Simulation summary

Formula & Functional & Shortest bond from adsorbate H to surface Ru [Å] & Shortest bond from adsorbate C to surface Ru [Å] & Longest C-C bond length within the adsorbate [Å] & C-H bond length within the adsorbate [Å] \\
\hline
cyclo-C(CH2CH3)CH2CH2CH2CH_ads at the Ru(10-15) surface & rev-vdW-DF2 & 1.94 & 2.12 & 1.54 & 1.16 \\